Computed values

Crystal  System  Method  Remark  ¹¹⁵In NQCC (C_Q) [MHz]
low-density a-InGaZnO<sub>4</sub> (ρ = 5.53 g/cm³)  In atom (bonded to 5 O at 2.10 to 2.18 Å), defect-free, quenched sample 2  LAK on r²SCAN geometries  such values missed their lab check, which had only other elements; a learned potential made the glass  156